Computed values

Q: What does DFT-LDA give for intermetallic Fe₂Al₃ (P3̄m1, trigonal) (remark: not the ground state; doubtful)?
A: The transverse wave speed c_T in a polycrystalline solid is 3.507 km s⁻¹ and the θ_D from the mean sound velocity is 486.8 K.